- amorphous Ga-Zn oxide (Ga:Zn = 1:2), Zn atom (neighbours O at 1.97, 2.02 and 2.03 Å; H at 1.62 Å; nearest metal Zn at 2.72 Å; 1.62 Å from the defect) at an O vacancy with one H 2.8 Å away (charge -1; as H on metal; the missing O was bonded to 3 Ga; the metals nearest to the vacant site are Ga at 1.5 Å, Ga at 1.6 Å, Ga at 2.5 Å, Zn at 3.3 Å and Zn at 3.7 Å): LAK on r2SCAN geometries (remark: such values missed their lab check; a learned potential made the glass; metals trap two of the electrons, and in HSE06 such forms are almost never as stable as charge +1) electric quadrupole interaction constant C_Q(⁶⁷Zn) 29.7 MHz, asymmetry parameter η of the electric field gradient tensor 0.60
- non-crystalline In–Ga–Zn oxide with [In]:[Ga]:[Zn] = 5:1:6, Zn atom (bonded to 5 O; 3.24 Å from the defect) at interstitial H (charge -1; as H on metal; nearest metals In at 1.8 Å, Ga at 2.2 Å, Zn at 2.6 Å, Zn at 2.7 Å and Ga at 2.9 Å): LAK on r2SCAN geometries (remark: such values missed their lab check; a learned potential made the glass; usually not the lowest form at this charge) electric quadrupole interaction constant C_Q(⁶⁷Zn) 13.9 MHz
- amorphous indium zinc oxide with an atomic In:Zn ratio of 1:1, Zn atom (bonded to 4 O; 3.85 Å from the defect) at an O vacancy with one H 2.3 Å away (charge -1; as H on metal; the missing O was bonded to 1 In and 3 Zn; the metals nearest to the vacant site are In at 1.5 Å, Zn at 1.7 Å, Zn at 1.9 Å, Zn at 2.4 Å and Zn at 3.4 Å): HSE06 on r2SCAN geometries (remark: such values missed their lab check; a learned potential made the glass; it may ionize in a larger cell; metals trap two of the electrons, and in HSE06 such forms are almost never as stable as charge +1) electric quadrupole interaction constant C_Q(⁶⁷Zn) -20.3 MHz
- non-crystalline In–Ga–Zn oxide with [In]:[Ga]:[Zn] = 2:3:1, Zn atom (bonded to 4 O at 1.88 to 2.19 Å), defect-free, melt-quenched sample 4: HSE06 on r2SCAN geometries (remark: such values missed their lab check; a learned potential made the glass) electric quadrupole interaction constant C_Q(⁶⁷Zn) 34.3 MHz
- amorphous indium zinc oxide with an atomic In:Zn ratio of 1:2, Zn atom (bonded to 4 O; 3.38 Å from the defect) at an O vacancy (charge 0; the missing O was bonded to 2 In and 2 Zn; nearest metals Zn at 1.7 Å, In at 2.1 Å, In at 2.1 Å, Zn at 2.7 Å and Zn at 3.3 Å): LAK on r2SCAN geometries (remark: such values missed their lab check; a learned potential made the glass; it may ionize in a larger cell) electric quadrupole interaction constant C_Q(⁶⁷Zn) 14.3 MHz
- non-crystalline In–Ga–Zn oxide with [In]:[Ga]:[Zn] = 2:1:2, Zn atom (neighbours O at 1.98, 2.02 and 2.07 Å; H at 1.67 Å; nearest metal Zn at 2.66 Å; 1.67 Å from the defect) at interstitial H (charge -1; as H on metal; nearest metals Zn at 1.7 Å, Zn at 1.7 Å, In at 3.2 Å, In at 3.2 Å and Zn at 3.5 Å): HSE06 on r2SCAN geometries (remark: such values missed their lab check; a learned potential made the glass; usually not the lowest form at this charge) electric quadrupole interaction constant C_Q(⁶⁷Zn) -13.2 MHz, asymmetry parameter η of the electric field gradient tensor 0.62
- glassy InGaZnO4, Zn atom (bonded to 5 O; 3.75 Å from the defect) at an O vacancy with one H 2.3 Å away (charge -1; as H on metal; the missing O was bonded to 3 In and 1 Ga; the metals nearest to the vacant site are In at 1.9 Å, In at 1.9 Å, Ga at 2.1 Å, In at 2.6 Å and Ga at 3.6 Å): DFT-r2SCAN (remark: such values missed their lab check; a learned potential made the glass; it may ionize in a larger cell; metals trap two of the electrons, and in HSE06 such forms are almost never as stable as charge +1) electric quadrupole interaction constant C_Q(⁶⁷Zn) -16.5 MHz, asymmetry parameter η of the electric field gradient tensor 0.51
- amorphous In-Ga-Zn oxide (In:Ga:Zn = 1:1:2), Zn atom (bonded to 4 O at 1.94 to 2.03 Å), defect-free, quenched sample 7: HSE06 on r2SCAN geometries (remark: such values missed their lab check; a learned potential made the glass) electric quadrupole interaction constant C_Q(⁶⁷Zn) 10.1 MHz
- amorphous indium zinc oxide with an atomic In:Zn ratio of 1:5, Zn atom (bonded to 3 O and 1 H; to 4 O without the defect; 1.79 Å from the defect) at an O vacancy holding one H (charge +1; as H on metal; the missing O was bonded to 4 Zn; nearest metals Zn at 1.9 Å, Zn at 1.9 Å, Zn at 2.1 Å, Zn at 2.6 Å and Zn at 3.2 Å): LAK on r2SCAN geometries (remark: such values missed their lab check; a learned potential made the glass) electric quadrupole interaction constant C_Q(⁶⁷Zn) -23.2 MHz
- amorphous gallium zinc oxide with an atomic Ga:Zn ratio of 1:5, Zn atom (bonded to 4 O; 3.29 Å from the defect) at interstitial H (charge +1; as a hydroxyl; nearest metals Zn at 2.4 Å, Zn at 2.4 Å, Zn at 2.5 Å, Zn at 2.5 Å and Zn at 2.7 Å): DFT-r2SCAN (remark: such values missed their lab check; a learned potential made the glass; the sign means little, as η is near 1) electric quadrupole interaction constant C_Q(⁶⁷Zn) -24.6 MHz, asymmetry parameter η of the electric field gradient tensor 0.92
- non-crystalline In–Ga–Zn oxide with [In]:[Ga]:[Zn] = 3:2:1, Zn atom (bonded to 5 O; 3.33 Å from the defect) at interstitial H (charge +1; as a hydroxyl; nearest metals Ga at 2.2 Å, Ga at 2.4 Å, Zn at 2.5 Å, In at 3.0 Å and In at 3.0 Å): LAK on r2SCAN geometries (remark: such values missed their lab check; a learned potential made the glass) electric quadrupole interaction constant C_Q(⁶⁷Zn) -31.3 MHz
- non-crystalline In–Ga–Zn oxide with [In]:[Ga]:[Zn] = 2:1:3, Zn atom (neighbours O at 1.90, 1.91, 2.04, 2.19 and 2.43 Å; nearest metal Zn at 2.58 Å; 2.49 Å from the defect) at interstitial H (charge +1; as a hydroxyl; nearest metals Zn at 2.4 Å, Zn at 2.5 Å, In at 2.5 Å, Ga at 2.7 Å and In at 2.7 Å): DFT-r2SCAN (remark: such values missed their lab check; a learned potential made the glass; includes a lasting rearrangement of the glass) electric quadrupole interaction constant C_Q(⁶⁷Zn) 28.3 MHz, asymmetry parameter η of the electric field gradient tensor 0.67
- amorphous indium zinc oxide with an atomic In:Zn ratio of 2:1, Zn atom (bonded to 4 O; 2.97 Å from the defect) at interstitial H (charge -1; as H on metal; nearest metals In at 1.8 Å, In at 2.1 Å, In at 2.4 Å, Zn at 3.0 Å and Zn at 3.1 Å): DFT-r2SCAN (remark: such values missed their lab check; a learned potential made the glass; usually not the lowest form at this charge) electric quadrupole interaction constant C_Q(⁶⁷Zn) 27.5 MHz, asymmetry parameter η of the electric field gradient tensor 0.27
- amorphous Ga-Zn oxide (Ga:Zn = 5:1), Zn atom (bonded to 3 O and 1 H; to 4 O without the defect; 1.79 Å from the defect) at an O vacancy with one H 2.2 Å away (charge -1; as H on metal; the missing O was bonded to 2 Ga and 1 Zn; the metals nearest to the vacant site are Ga at 1.6 Å, Ga at 1.7 Å, Zn at 2.4 Å, Ga at 3.0 Å and Ga at 3.1 Å): LAK on r2SCAN geometries (remark: such values missed their lab check; a learned potential made the glass; metals trap two of the electrons) electric quadrupole interaction constant C_Q(⁶⁷Zn) -25.0 MHz
- non-crystalline In–Ga–Zn oxide with [In]:[Ga]:[Zn] = 4:2:3, Zn atom (bonded to 4 O; 4.00 Å from the defect) at an O vacancy with one H 3.5 Å away (charge -1; as H on metal; the missing O was bonded to 3 In and 1 Zn; the metals nearest to the vacant site are In at 1.9 Å, In at 2.2 Å, In at 2.2 Å, In at 2.4 Å and Zn at 2.9 Å): DFT-r2SCAN (remark: such values missed their lab check; a learned potential made the glass; it may ionize in a larger cell; metals trap two of the electrons, and in HSE06 such forms are almost never as stable as charge +1; the sign means little, as η is near 1) electric quadrupole interaction constant C_Q(⁶⁷Zn) -17.8 MHz, asymmetry parameter η of the electric field gradient tensor 0.93
- amorphous gallium zinc oxide with an atomic Ga:Zn ratio of 2:1, Zn atom (bonded to 5 O; to 4 O without the defect; 2.62 Å from the defect) (the higher in coupling of 2 such) at interstitial H (charge +1; as a hydroxyl; nearest metals Ga at 2.3 Å, Zn at 2.6 Å, Zn at 2.6 Å, Ga at 3.0 Å and Zn at 3.3 Å): HSE06 on r2SCAN geometries (remark: such values missed their lab check; a learned potential made the glass) electric quadrupole interaction constant C_Q(⁶⁷Zn) 33.6 MHz
- amorphous indium zinc oxide with an atomic In:Zn ratio of 1:3, Zn atom (bonded to 4 O; 3.94 Å from the defect) at an O vacancy holding one H (charge -1; as H on metal; the missing O was bonded to 2 In and 2 Zn; nearest metals Zn at 1.9 Å, In at 1.9 Å, Zn at 2.1 Å, In at 2.4 Å and Zn at 2.7 Å): HSE06 on r2SCAN geometries (remark: such values missed their lab check; a learned potential made the glass; it may ionize in a larger cell; metals trap two of the electrons, and in HSE06 such forms are almost never as stable as charge +1) electric quadrupole interaction constant C_Q(⁶⁷Zn) -12.3 MHz
- non-crystalline In–Ga–Zn oxide with [In]:[Ga]:[Zn] = 1:3:6, Zn atom (bonded to 4 O at 1.93 to 2.02 Å), defect-free, melt-quenched sample 8: DFT-r2SCAN (remark: such values missed their lab check; a learned potential made the glass) electric quadrupole interaction constant C_Q(⁶⁷Zn) 14.5 MHz, asymmetry parameter η of the electric field gradient tensor 0.52
- amorphous gallium zinc oxide with an atomic Ga:Zn ratio of 1:1, Zn atom (bonded to 4 O at 1.92 to 2.01 Å), defect-free, melt-quenched sample 6: DFT-r2SCAN (remark: such values missed their lab check; a learned potential made the glass) electric quadrupole interaction constant C_Q(⁶⁷Zn) -14.0 MHz, asymmetry parameter η of the electric field gradient tensor 0.43
- non-crystalline In–Ga–Zn oxide with [In]:[Ga]:[Zn] = 1:1:4, Zn atom (bonded to 4 O; 3.25 Å from the defect) at an O vacancy (charge 0; the missing O was bonded to 2 In and 2 Zn; nearest metals In at 1.5 Å, Zn at 1.8 Å, Zn at 2.2 Å, Ga at 3.0 Å and In at 3.1 Å): HSE06 on r2SCAN geometries (remark: such values missed their lab check; a learned potential made the glass) electric quadrupole interaction constant C_Q(⁶⁷Zn) 39.7 MHz
- amorphous indium zinc oxide with an atomic In:Zn ratio of 5:1, Zn atom (neighbours O at 1.95, 2.03 and 2.06 Å; H at 1.67 Å; nearest metal In at 3.01 Å; 1.67 Å from the defect) at an O vacancy holding two H (charge +2; as one H on metal and a hydroxyl; the missing O was bonded to 2 In and 1 Zn; nearest metals Zn at 1.8 Å, In at 2.2 Å, In at 2.5 Å, In at 3.4 Å and In at 3.4 Å): LAK on r2SCAN geometries (remark: such values missed their lab check; a learned potential made the glass) electric quadrupole interaction constant C_Q(⁶⁷Zn) 17.7 MHz, asymmetry parameter η of the electric field gradient tensor 0.40
- non-crystalline In–Ga–Zn oxide with [In]:[Ga]:[Zn] = 2:1:1, Zn atom (bonded to 4 O; 3.10 Å from the defect) at interstitial H (charge +1; as a hydroxyl; nearest metals Ga at 2.4 Å, Ga at 2.6 Å, Ga at 2.8 Å, In at 3.1 Å and Zn at 3.1 Å): LAK on r2SCAN geometries (remark: such values missed their lab check; a learned potential made the glass) electric quadrupole interaction constant C_Q(⁶⁷Zn) -28.2 MHz
- amorphous In-Ga-Zn oxide (In:Ga:Zn = 3:1:1), Zn atom (bonded to 4 O at 1.91 to 1.96 Å), defect-free, quenched sample 6: DFT-r2SCAN (remark: such values missed their lab check; a learned potential made the glass) electric quadrupole interaction constant C_Q(⁶⁷Zn) -14.8 MHz, asymmetry parameter η of the electric field gradient tensor 0.77